LDA gives a neutral copper-on-uranium antisite defect in UAuCu4 in F-43m, #216 (24-atom host supercell) (remark: not the ground state) a density of states within about 0.4 eV of the Fermi level of 1.254 states/eV per atom, a spin polarisation near the Fermi level of 52.06 %, a net spin moment of the cell of 4.205 μB and a largest spin moment on one atom of 1.268 μB.
HISS predicts that HfRu2FeC in P4/mmm has a density of states within about 0.4 eV of the Fermi level of 0.134 states/eV per atom.
r2SCAN+SOC predicts that a neutral Ag vacancy in Ca4AuAg2 in R-3m (28-atom cell) has a density of states within about 0.4 eV of the Fermi level of 0.646 states/eV per atom.
HSE06 gives a neutral palladium-on-gallium antisite defect (4-fold site) in BaPtPd2Ga4 in R-3m, #166 (32-atom host supercell) a density of states within about 0.4 eV of the Fermi level of 0.300 states/eV per atom.
PBEsol gives a boron-on-phosphorus substitution (site 2 of 2) in ordered TaAs0.4P0.6 in P-6m2, #187 (1 out of 9) a density of states within about 0.4 eV of the Fermi level of 0.391 states/eV per atom.
TM predicts that a tungsten-on-scandium substitution in Sc6Si2C in Fm-3m, #225 (1 out of 24) has a density of states within about 0.4 eV of the Fermi level of 0.864 states/eV per atom.
TPSS gives a rhodium-on-germanium substitution in D019 Mn3Ge (1 out of 6) a density of states within about 0.4 eV of the Fermi level of 1.017 states/eV per atom, a spin polarisation near the Fermi level of -24.91 %, a net spin moment of the cell of 59.95 μB and a largest spin moment on one atom of 3.320 μB.
HSE06 predicts that Nb14VSn in P4/mmm, #123 has a density of states within about 0.4 eV of the Fermi level of 0.910 states/eV per atom.
HSE06+D3(BJ) gives a vanadium-on-tantalum substitution in TaSnS4 in P21/m, #11 (1 out of 4) a density of states within about 0.4 eV of the Fermi level of 0.070 states/eV per atom, a spin polarisation near the Fermi level of -55.69 %, a net spin moment of the cell of 2 μB and a largest spin moment on one atom of 2.147 μB.
r2SCAN+SOC gives a boron-on-nitrogen substitution in Hf3AlN in Cmcm, #63 (1 out of 6) a density of states within about 0.4 eV of the Fermi level of 0.478 states/eV per atom.
r2SCAN predicts that a neutral cobalt vacancy defect (site 2 of 2) in MnCo3Al4 in P4/mmm, #123 (32-atom host supercell) (remark: doubtful) has a density of states within about 0.4 eV of the Fermi level of 0.396 states/eV per atom, a spin polarisation near the Fermi level of -9.36 %, a net spin moment of the cell of 8.189 μB and a largest spin moment on one atom of 2.921 μB.
HSE06 predicts that La2CoPt3Ge4 in C222 has a density of states within about 0.4 eV of the Fermi level of 0.386 states/eV per atom, a spin polarisation near the Fermi level of -6.41 % and a largest spin moment on one atom of 1.915 μB.